Simulation summary

Compound & Symmetry & System & Theory & Result \\
\hline
1T-vanadium disulfide & P-3m1 & double counting: fixed, kelvin: 600 & PBEsol+DMFT at 600 K with a fixed double counting, paramagnetic & paramagnet's gap by DMFT 0.0 eV; mass enhancement by DMFT 1.50; electronic heat capacity coefficient γ by DMFT, per formula unit 10.5 mJ/(mol K²); paramagnet's largest lasting local moment along one axis by DMFT 0.50 μB; largest instantaneous local moment along one axis by DMFT 1.85 μB \\
tetragonal WIn2O7 & I4/m & - & r2SCAN+rVV10 & net moment 0.00 μB/atom \\
triclinic Lu3O4 & P-1 & - & r²SCAN & volume 14.9 Å³/atom \\
orthorhombic FeAs2F13 & Pnma & - & r2SCAN+U+rVV10 & largest atomic moment 4.08 μB; magnetisation 0.00 T; lead of parallel spins over the best other order -40 meV per magnetic atom \\
rhombohedral Ir3B & R-3c & (10-14)-oriented surface & r²SCAN & work function 5.31 eV \\
Zr3TiB8 & Fmmm & - & r²SCAN & density 5.71 g/cm³; energy above competing phases 32 meV/atom; cohesive energy 6.98 eV/atom; states at Fermi level 0.10 per eV per atom \\
orthorhombic TiMgLaN3 & Pnma & - & r²SCAN & volume 14.8 Å³/atom \\
orthorhombic Zn3CuO3 & P21212 & - & r²SCAN & energy of formation -1.32 eV/atom \\
monoclinic Ti3Mg2 & C2/m & - & r²SCAN & volume 19.3 Å³/atom \\
cubic Pd2La2O7 & Fd-3m & - & r²SCAN & volume 13.2 Å³/atom \\
tetragonal Ni2Gd2O5 & P4/mmm & - & r2SCAN+U & calculated band gap 1.10 eV \\
triclinic Ag2Ti3Ge3 & P1 & - & r²SCAN & density 7.13 g/cm³; energy above competing phases 62 meV/atom; cohesive energy 4.36 eV/atom; states at Fermi level 0.44 per eV per atom \\
orthorhombic CuLuO3 & Pnma & (010)-oriented surface & r2SCAN+U & ionization energy 6.33 eV \\
orthorhombic Sc2MgO4 & Pnma & - & a learned potential & height above the crystal of the lowest other structure that a search finds, as a learned potential, and not DFT, relaxes both -125 meV per atom \\
tetragonal Be3Cu2CoFe & I4mm & double counting: fixed, bands: r2scan, kelvin: 600 & r2SCAN+DMFT at 600 K with a fixed double counting, paramagnetic & paramagnet's gap by DMFT 0.0 eV; paramagnet's largest lasting local moment along one axis by DMFT 1.28 μB; largest instantaneous local moment along one axis by DMFT 2.01 μB \\
Cr2W2N3 & P-3m1 & - & r²SCAN & largest atomic moment 2.25 μB; magnetisation 0.00 T; size of the spin polarisation at Fermi level 0.00 %; lead of parallel spins over the best other order -188.2 meV per magnetic atom \\
orthorhombic RuFeY & Imma & - & r²SCAN & bulk modulus 131 GPa \\
Hf6AlP2 & P-62c & - & r2SCAN+rVV10 & density 11.61 g/cm³; energy above competing phases 31 meV/atom; cohesive energy 6.50 eV/atom; states at Fermi level 0.24 per eV per atom \\
trigonal In2Pt2Te5 & P-3m1 & - & r2SCAN+rVV10 & volume 28.1 Å³/atom \\
trigonal B2S & P-3m1 & (10-12)-oriented surface & r²SCAN & surface energy 0.35 J/m2 \\
trigonal SnIrNiMnV4 & P-3m1 & - & r²SCAN & energy of formation -0.34 eV/atom \\
trigonal PtBiS3 & P3 & - & r2SCAN+rVV10 & volume 22.5 Å³/atom \\
CuZr2O5 & I4/m & - & r²SCAN & volume 11.0 Å³/atom \\
tetragonal AgRuV2 & I4/mmm & ISPIN = 1 & r²SCAN & volume 14.1 Å³/atom \\
hexagonal Ni3NbP3 & P63/mmc & - & r2SCAN+rVV10 & net moment 0.00 μB/atom \\
tetragonal Ni4Cr3V9 & P-42m & - & r²SCAN & shear modulus 108 GPa; Young's modulus 272 GPa \\
triclinic TaInO2 & P-1 & - & r²SCAN & volume 15.9 Å³/atom \\
rhombohedral HfNiS3 & R-3m & - & r2SCAN+rVV10 & energy of formation -1.24 eV/atom \\
CuRu3O8 & Cmmm & - & r2SCAN+U & energy of formation -1.13 eV/atom \\
cubic Sn2AuCs & Fd-3m & (110)-oriented surface & r²SCAN & surface energy 0.34 J/m2 \\
CaAg4O3 & P-1 & - & r²SCAN & calculated least direct gap 0.29 eV \\
monoclinic TaRuNa2O6 & P21/c & (210)-oriented surface & r²SCAN & surface energy 1.23 J/m2 \\